{"compound": "Pd4Ni", "system": "(001) film, about 9 Å thick ({100} on the underlying cubic axes), with Pt for the outermost Pd", "method": "r2SCAN meta-GGA", "electronic DOS in a window of about ±0.2 eV centered on the Fermi energy [states/eV per atom]": 1.234, "spin polarization P close to the Fermi level [%]": -40.58, "maximum site-projected spin moment [μ_B]": 1.039}
{"compound": "Pd₄AuCu", "space_group": "P4/mmm, no. 123", "system": "(101) facet, 10.7 Å film", "method": "HSEsol", "electronic DOS in a window of about ±0.2 eV centered on the Fermi energy [states/eV per atom]": 0.610}
{"compound": "Ru4Al3B2", "space_group": "P4/mmm", "system": "neutral Al vacancy (next to 8 Ru), 36-atom cell, from the pure elements", "method": "N12", "remark": "doubtful: it includes the strain energy of another functional's geometry", "E_f [eV]": 3.65}
{"compound": "Cd₃SSe₂", "space_group": "P3m1, no. 156", "system": "indium replacing cadmium (InCd) (site 3 of 6), 1 in 18", "method": "B3LYP", "computed largest spacing between adjacent energy levels near the Fermi level [eV]": 0.896, "computed E_LUMO − E_HOMO [eV]": 0.000}
{"compound": "moissanite-6H (carborundum)", "system": "copper replacing silicon (CuSi) (site 1 of 3), 1 in 24", "method": "GAM", "remark": "doubtful", "cell spin magnetic moment [μ_B]": 1.039}
{"compound": "Cu2Sb3", "space_group": "R-3c", "system": "(10-10) surface, 8.1 Å film", "method": "HISS", "remark": "doubtful: the cells may differ in a second way, such as a distortion that only some of them made, so their differences needn't come from the stated change", "work function [eV]": 4.71}
{"compound": "TaSn₂S₄Se₂", "space_group": "P3̄m1, no. 164", "system": "gallium replacing tin (GaSn), 1 in 8", "method": "HSE06+D3(BJ)", "remark": "doubtful: it includes the strain energy of another functional's geometry", "substitution energy [eV]": 0.24}
{"compound": "Hf5Sn3", "space_group": "P63/mcm", "system": "neutral B interstitial, 32-atom cell", "method": "DFT (PBEsol)", "electronic DOS in a window of about ±0.4 eV centered on the Fermi energy [states/eV per atom]": 0.568}